tetragonal ZnCdMg2Se4 (I-42m), (110)-oriented surface | r2SCAN+rVV10 | surface energy 0.6 J/m²
tetragonal SnZn2SiAs4 (I-4), (101)-oriented surface | r2SCAN | surface energy 0.7 J/m²
monoclinic Sn2Zn2AsP3 (C2), (010)-oriented surface | r2SCAN | surface energy 0.9 J/m²
tetragonal AlInAu2Te4 (I-4), (110)-oriented surface | r2SCAN | surface energy 0.2 J/m²